Simulation summary

compound & symmetry & case & theory & remark & result \\
\hline
Si2CGe & Pmm2 & Li substituting for Si (next to 2 Ge and 2 Si), 1 in 16 & r2SCAN meta-GGA & - & substitutional energy -0.46 eV \\
tetragonal gallium monoarsenide & I4̄m2 & substitutional Sn impurity at the As site (Sn_{As}), doped at 1 in 16, biaxially strained by -3% in the (001) plane & PBE+D3 & doubtful: it includes the strain energy of another functional's geometry & substitutional energy 1.70 eV \\
Nb4C2PS & P-6m2 & (11-20) surface, 8.3 Å film & r2SCAN meta-GGA & - & density of electronic states g(E) within roughly 0.2 eV on either side of the Fermi level 0.566 states/eV per atom \\
MnFeTe2 & P-3m1 & (10-10) surface, 7.0 Å film & DFT-LDA & - & density of electronic states g(E) within roughly 0.2 eV on either side of the Fermi level 0.851 states/eV per atom; spin polarisation near the Fermi level -36.85 %; maximum local spin moment 3.249 μB \\
zirconium(III) nitride & - & (101̄0) thin film, ~8 Å thick, outermost Zr replaced by Hf & rev-vdW-DF2 & - & density of electronic states g(E) within roughly 0.2 eV on either side of the Fermi level 0.400 states/eV per atom \\
SnGeO4 & P-421m & (100) surface, 6.9 Å film & DFT (PBE) & - & computed electronic band gap 1.77 eV \\
rhombohedral YLuO₃ & R32 & neutral O vacancy (V_{O}) (site 2 of 2), 30-atom simulation cell & HSE06 hybrid DFT & - & computed largest spacing between adjacent energy levels near the Fermi level 3.304 eV; computed HOMO-LUMO energy gap ΔEHL 2.182 eV \\
monoclinic Sc₃InN₄ & C2/m & substitutional Al impurity at the In site (Al_{In}), 1-in-4 replacement & DFT-LDA & doubtful: it includes the strain energy of another functional's geometry & substitutional energy -2.66 eV \\